Calculated properties

[DFT (r2SCAN)] Pd2Al3 (P-3m1), (10-10) surface, D513 structure, 18.2 Å slab, cut between atomic planes 1.22 Å apart, with Al outermost on one side and Pd and Al on the other, reconstructed in a cell of 5.16 × 8.43 Å, on the side cut with Al outermost, for the Pd atom 1.34 Å below the outermost atom: Bader charge = -2.26 e, minimum Pd-Al distance = 2.53 Å
[DFT (r2SCAN)] Si2N2O (No. 36), (100) surface plane, sinoite structure, axes c < b < a, 17.8 Å slab, a cut that shares one atomic plane's atoms between the two sides, with O outermost on both sides, reconstructed in a cell of 7.33 × 7.33 Å at 97°, on one of the slab's two faces, for the O atom 0.10 Å below the outermost atom (remark: may depend on the slab's thickness; the clean faces are a reconstruction, which may need heat to form; the slab may have begun to change phase, so it may depend on the thickness): Bader charge = -1.60 e, minimum O-Si distance = 1.688 Å
[DFT (r2SCAN)] Mo (No. 229), (210) surface plane, 15.5 Å slab, with a stepped cut in a cell of 3.15 × 14.09 Å, for the Mo atom 0.54 Å below the outermost atom (remark: r2SCAN probably overstates the clean faces' magnetism): Bader charge = -0.03 e, shortest Mo-Mo interatomic distance = 2.54 Å
[r2SCAN+rVV10] BN (P63/mmc), (10-10) surface, layered hexagonal structure, 17.3 Å slab, cut between atomic planes 1.44 Å apart, with B and N outermost on both sides, reconstructed in a cell of 2.50 × 13.05 Å, for the B atom 0.04 Å below the outermost atom (remark: the clean faces are a reconstruction, which may need heat to form; may depend on the slab's thickness; the slab may have begun to change phase, so it may depend on the thickness): Bader charge = 2.27 e, minimum B-N distance = 1.451 Å